aminated monoclinic HfO2(001) with 3.8 × 10¹⁴ cm⁻² bridging NH2 and 3.8 × 10¹⁴ cm⁻² bridging OH, reaction Mo(CO)6 → MoC6O6* (in which its C bonds to the surface's O), 1.06 nm² cell; optB88-vdW//r2SCAN+rVV10 (remark: r2SCAN+rVV10 missed its lab check on barriers; the slab has a lower form); ΔE‡ (from the adsorbed state): 0.63 eV; transition-state energy relative to the separated reactants: -0.03 eV